Simulation summary

Q: What does HSE06 ΔSCF on r2SCAN+rVV10 geometries give for a surface Hf atom (bonded to 7 O, and to F of the adsorbate; 1.9 Å below the adsorbate-free surface's top heavy atom) beside intact adsorbed MoF6 on hydroxylated monoclinic HfO$_{2}$(-111) surface (2.3 terminal OH/nm², 2.3 bridging OH/nm²) (at a coverage of 0.76/nm²) (remark: its lab check passed, but had no case like this; partly dissociated, with a bond stretched by over 18%; its calibration, in a metal, may not carry over; less sure for a transition metal in a compound)?
A: The Hf 4f7/2 core ionization energy (relative to the vacuum level of the surface with no adsorbate, calibrated using one experimental peak) is 21.75 eV.